interstitial H in a non-crystalline In-Ga-Zn mixed oxide (In:Ga:Zn = 1:3:6 by moles of metal), 154-atom sample no. 7 by HISS (remark: a learned potential made the glass; not checked against measurements) -> level depth EC − ε(+1/-1) with each charge at its own most stable site (charge -1 limited to the hydride form) 0.03 eV, defect level +1/-1 below EC (positive = below the CBM), with each charge state at its minimum-energy site 0.04 eV